1. interstitial H in amorphous In-Ga oxide (In:Ga = 1:2): DD-PBE0 (remark: a learned potential made the glass; the activation energy is too high, to judge by measurements) standard deviation over samples of the long-range migration barrier from the deepest site (charge +1) 0.19 eV